Calculated properties

InGaN2 (#8), -1.5% uniaxial strain along [100]; PET-OMat-S (machine-learned potential); cell volume per atom: 14 Å3/atom
MoPAs (Cmc21), +1.2% uniaxial strain along [100]; r2SCAN; DOS within ~0.2 eV of EF: 0.170 states/eV per atom; elastic strain energy: 1.701 meV per atom; uniaxial stress (+ tensile, − compressive): 2.841 GPa